First-principles data

* hydroxylated hexagonal La2O3(0001), with 10.0 OH per nm², reaction HfCl4 → HfCl3* + Cl* at a full inhibitor layer of butanethiol (bound by BuSH + OH* → C4H9S* + H2O; 5.8 per nm²), less one molecule per cell,, 1.20 nm² cell: HSE06-D3(BJ)//r2SCAN+rVV10 (remark: not checked against measurements; other bonds change too; the inhibitors move aside, over an unknown barrier; the slab has a lower form; the surface has many forms, and lower ones may exist; the top may be a constrained point on the way into the layer) E_TS relative to the separated reactants -0.44 eV, shift of the transition-state energy by the inhibitor, inhibited less uninhibited surface, each at its best site 3.11 eV
* amorphous SiO2 with 4.1 OH per nm², reaction AlHMe2 → AlC2H6* + H* (AlHMe2 = hydridodimethylaluminium) at a full inhibitor layer of (dimethylamino)trimethylsilane (bound by SiMe3(NMe2) + H* → SiC3H9* + C2H7N; 2.8 per nm²), less one molecule per cell,, 1.45 nm² cell: r2SCAN+rVV10 (remark: not checked against measurements; one patch of a glass that a learned potential made; the slab has a lower form) E_TS relative to the separated reactants -0.20 eV, E_TS − E_IS, with the adsorbed state as initial state (IS) 0.78 eV, shift of the transition-state energy by the inhibitor, inhibited less uninhibited surface, each at its best site -0.02 eV, reaction energy before product desorption, relative to the separated reactants -1.38 eV
* bare cubic TaN(100), distorted, reaction Ru(EtCp)(dmpd) → C14H19Ru* + H* (by C-H scission, with the H going to the surface's N; Ru(EtCp)(dmpd) = (2,4-dimethylpentadienyl)(ethylcyclopentadienyl)ruthenium), 1.54 nm² cell: r2SCAN+rVV10 (remark: this method missed its lab check on barriers; a higher saddle may lie on the way; a structure isn't fully relaxed; the ideal slab's distortion is peculiar to this cell) E_TS relative to the separated reactants -1.73 eV
* bare TiN(100), reaction Mo(CO)6 → Mo(CO)5* + CO* at a full inhibitor layer of ethanol (bound by EtOH → C2H5O* + ½ H2; 6.7 per nm²), 1.78 nm² cell: r2SCAN+rVV10 (remark: not checked against measurements; from a constrained structure, not a true saddle) E_TS relative to the separated reactants 1.51 eV, shift of the transition-state energy by the inhibitor, inhibited less uninhibited surface, each at its best site 2.60 eV
* bare Ru(0001), reaction Ir(acac)3 → C15H20IrO6* + H* (by C-H scission; Ir(acac)3 = tris(acetylacetonato)iridium) at a full inhibitor layer of (dimethylamino)trimethylsilane (bound by SiMe3(NMe2) → SiC5H14N* + ½ H2; 1.9 per nm²), less one molecule per cell,, 1.57 nm² cell: optB88-vdW//r2SCAN+rVV10 (remark: not checked against measurements) E_TS relative to the separated reactants -0.95 eV, E_TS − E_IS, with the adsorbed state as initial state (IS) 0.08 eV, shift of the transition-state energy by the inhibitor, inhibited less uninhibited surface, each at its best site 1.35 eV, reaction energy before product desorption, relative to the separated reactants -1.41 eV
* a-MoO3 surface (4.1 OH nm⁻²) representing the native oxide of molybdenum, reaction O-H* + Ru(EtCp)2 → O-Ru(EtCp)* + EtCpH (Ru(EtCp)2 = bis(ethylcyclopentadienyl)ruthenium) at a full inhibitor layer of butanethiol (bound by BuSH + OH* → C4H9S* + H2O; 4.1 per nm²), less one molecule per cell,, 1.46 nm² cell: optB88-vdW//r2SCAN+rVV10 (remark: not checked against measurements; a spectator ligand has slipped on or left its metal; from a constrained structure, not a true saddle; one patch of a glass that a learned potential made) E_TS relative to the separated reactants 0.61 eV, E_TS − E_IS, with the adsorbed state as initial state (IS) 1.98 eV, shift of the transition-state energy by the inhibitor, inhibited less uninhibited surface, each at its best site 0.97 eV
* bare Ta(110), reaction Ru(tmm)(CO)3 → C7H5O3Ru* + H* (by C-H scission; Ru(tmm)(CO)3 = tricarbonyl(trimethylenemethane)ruthenium), 1.23 nm² cell: rev-vdW-DF2//r2SCAN+rVV10 (remark: r2SCAN+rVV10 missed its lab check on barriers) E_TS relative to the separated reactants -6.43 eV
* a-Al2O3 with a surface OH coverage of 7.2 per nm², reaction O-H* + InCp → O-In* + CpH (InCp = (cyclopentadienyl)indium) at a full inhibitor layer of (dimethylamino)trimethylsilane (bound by SiMe3(NMe2) + H* → SiC3H9* + C2H7N; 2.7 per nm²), less one molecule per cell,, 1.11 nm² cell: optB88-vdW//r2SCAN+rVV10 (remark: not checked against measurements; one patch of a glass that a learned potential made; the slab has a lower form) E_TS relative to the separated reactants -0.30 eV, E_TS − E_IS, with the adsorbed state as initial state (IS) 0.74 eV, shift of the transition-state energy by the inhibitor, inhibited less uninhibited surface, each at its best site -0.02 eV, reaction energy before product desorption, relative to the separated reactants -1.45 eV, reaction energy including product desorption, relative to the separated reactants -0.72 eV
* amorphous HfO2 with 6.7 OH per nm², reaction O-H* + HfCp(NMe2)3 → O-Hf(C5H5)(NMe2)2* + HNMe2 (HfCp(NMe2)3 = (cyclopentadienyl)tris(dimethylamido)hafnium) at a full inhibitor layer of octylphosphonic acid (bound by OctPO3H2 + OH* → PC8H17O3* + H* + H2O; 5.0 per nm²), less one molecule per cell,, 1.19 nm² cell: HSE06-D3(BJ)//r2SCAN+rVV10 (remark: not checked against measurements; from a constrained structure, not a true saddle; one patch of a glass that a learned potential made; the reference layer relaxed to a lower form) E_TS relative to the separated reactants 7.00 eV, E_TS − E_IS, with the adsorbed state as initial state (IS) 7.74 eV, shift of the transition-state energy by the inhibitor, inhibited less uninhibited surface, each at its best site 8.74 eV
* bare Cu(111), reaction C4H11O3Si* + H2O → Si(nBu)(OH)3 + OH* at a full inhibitor layer of butyltrihydroxysilane (bound by Si(nBu)(OH)3 → SiC4H11O3* + ½ H2; 5.4 per nm²), 1.48 nm² cell: rev-vdW-DF2//r2SCAN+rVV10 (remark: r2SCAN+rVV10 missed its lab check on layers' densities and losses; a higher saddle may lie on the way; a lower path may exist) E_TS relative to the separated reactants 0.43 eV, maximum barrier from a local minimum on the reaction path 0.21 eV
* a-Si3N4 with 4.3 NH2/nm² and 4.3 NH/nm², reaction N-H* + MoO2Cl2 → N-MoO2Cl* + HCl at a full inhibitor layer of octylphosphonic acid (bound by OctPO3H2 + NH2* → PC8H18O3* + NH3; 4.3 per nm²), 1.16 nm² cell: rev-vdW-DF2//r2SCAN+rVV10 (remark: not checked against measurements; from a constrained structure, not a true saddle; its edge-sharing tetrahedra may be unusually reactive; one patch of a glass that a learned potential made; other bonds change too; the slab has a lower form; the true top may be higher) E_TS relative to the separated reactants 1.64 eV, E_TS − E_IS, with the adsorbed state as initial state (IS) 1.92 eV
* disordered RuO2 adlayer on Ru(0001) with surface OH coverage of 3.8 per nm² (model of native RuOx on Ru), reaction Hf(NMe2)4 → C8H23HfN4* + H* (by C-H scission; Hf(NMe2)4 = tetrakis(dimethylamido)hafnium) at a full inhibitor layer of bis(dimethylamino)dimethylsilane (bound by SiMe2(NMe2)2 + H* → SiC4H12N* + C2H7N; 1.9 per nm²), 1.57 nm² cell: r2SCAN+rVV10 (remark: not checked against measurements; one patch of a glass that a learned potential made) E_TS relative to the separated reactants -0.19 eV, E_TS − E_IS, with the adsorbed state as initial state (IS) 0.95 eV, shift of the transition-state energy by the inhibitor, inhibited less uninhibited surface, each at its best site 2.12 eV, reaction energy before product desorption, relative to the separated reactants -2.27 eV
* clean W(110), reaction MoOCl4 → MoOCl3* + Cl* at a full inhibitor layer of butanethiol (bound by BuSH → C4H9S* + ½ H2; 6.1 per nm²), 1.48 nm² cell: optB88-vdW//r2SCAN+rVV10 (remark: not checked against measurements; the inhibitors move aside, over an unknown barrier; the top may be a constrained point on the way into the layer) E_TS relative to the separated reactants 0.99 eV
* (2×1)-reconstructed Si(100) with each dimer capped by one NH2 and one H (NH2 groups all on the same side of the row), reaction MoOCl4 → MoCl4* + O*, 1.18 nm² cell: r2SCAN+rVV10 (remark: this method missed its lab check on barriers) E_TS relative to the separated reactants -0.57 eV
* OH-terminated wz-CoO(0001), 5.7 bridge-bonded OH per nm², a model for cobalt's native oxide, reaction MoO2Cl2 → MoO2Cl* + Cl* at a full inhibitor layer of butylphosphonic acid (bound by BuPO3H2 → PC4H10O3* + H*; 2.8 per nm²), less one molecule per cell,, 1.40 nm² cell: HSE06-D3(BJ)//r2SCAN+rVV10 (remark: not checked against measurements; the inhibitors move aside, over an unknown barrier) E_TS relative to the separated reactants -2.44 eV, shift of the transition-state energy by the inhibitor, inhibited less uninhibited surface, each at its best site 0.13 eV, reaction energy before product desorption, relative to the separated reactants -2.52 eV
* bare Pt(111), reaction [C4H7O]* + Hf(NMe2)4 → NMe2* + [C4H7O]Hf(NMe2)3* (Hf(NMe2)4 = tetrakis(dimethylamido)hafnium) at a full inhibitor layer of butanal (bound by butanal → C4H7O* + ½ H2; 5.4 per nm²), 1.67 nm² cell: r2SCAN+rVV10 (remark: not checked against measurements; a structure isn't fully relaxed; from a constrained structure, not a true saddle; the reference layer relaxed to a lower form) E_TS relative to the separated reactants 2.34 eV, E_TS − E_IS, with the adsorbed state as initial state (IS) 2.97 eV